## neptunium trifluoride (NpF3) in P63/mmc
r2SCAN results
net magnetic moment: 1.00 μB/atom

## Tl2CuO4 in Cmce
r2SCAN results
net magnetic moment: 0.00 μB/atom

## Tl2PtS2 in Immm
r2SCAN+rVV10 results
net magnetic moment: 0.00 μB/atom

## naumannite (silver selenide)
PBE results
net magnetic moment: 0.00 μB/atom

## C2N2SF2 in P21/m
r2SCAN+D4 results
net magnetic moment: 0.00 μB/atom

## CsAlTeS in Immm
r2SCAN+rVV10 results
net magnetic moment: 0.00 μB/atom

## Ta2VCo2Si3 in Cmcm
PBE results
net magnetic moment: 0.00 μB/atom

## Cs6RbSbTe in P-6
PBE results
net magnetic moment: 0.00 μB/atom

## LiBaPrTe3 in Cmcm
PBE results
remark: 4f moments left out
net magnetic moment: 0.00 μB/atom

## iron(III) fluoride (FeF3) in Im-3
PBE+U results
net magnetic moment: 0.00 μB/atom

## Co4Be3Si in Im-3m
r2SCAN results
net magnetic moment: 0.00 μB/atom

## CsTl4F5 in P4/n
r2SCAN results
net magnetic moment: 0.00 μB/atom

## Na4Li11Nb5O20 in Pmn21
HSE06 results
net magnetic moment: 0.00 μB/atom

## Tm3Sc4S8 in P4/mmm
PBE results
remark: 4f moments left out
net magnetic moment: 0.00 μB/atom

## V2Ni3Sb3 in Imm2
r2SCAN+rVV10 results
net magnetic moment: 0.00 μB/atom

## LiNiF4 in C2/m
r2SCAN+U results
net magnetic moment: 0.00 μB/atom

## K2PdP2 in Immm
PBE results
net magnetic moment: 0.00 μB/atom

## RbKIF2 in I4/mmm
r2SCAN+rVV10 results
net magnetic moment: 0.00 μB/atom

## Ca2PdGe2 in Immm
r2SCAN results
net magnetic moment: 0.00 μB/atom

## Li2Al2SeSCl4 in C2
r2SCAN+rVV10 results
net magnetic moment: 0.00 μB/atom

## CeAl2Si2 in P-3m1
r2SCAN results
net magnetic moment: 0.23 μB/atom

## CuInCr4S8 in F-43m
r2SCAN results
net magnetic moment: 0.00 μB/atom

## Co3Al4 in R-3m
r2SCAN results
remark: the magnetic order is undecided
net magnetic moment: 0.00 μB/atom

## GdIr2GeSi in I4mm
r2SCAN results
net magnetic moment: 0.00 μB/atom